formula & system & functional & remark & Hf 4f7/2 binding energy shift relative to the substrate peak [eV] \\
\hline
monoclinic HfO2(-111) hydroxylated to 2.3 bridged and 2.3 terminal OH groups/nm² & surface Hf atom (bonded to 6 O, and to Ru of the adsorbate; 1.9 Å below the adsorbate-free surface's top heavy atom) beside the adsorbed product of the step O-H* + Ru(EtCp)2 → O-Ru(EtCp)* + EtCpH, adsorbed at a surface density of 0.76 × 10¹⁴ per cm² & PBEsol ΔSCF on r2SCAN+rVV10 geometries & its lab check passed, but had no case like this; the product may have lower forms; less sure for a transition metal in a compound & -0.32 \\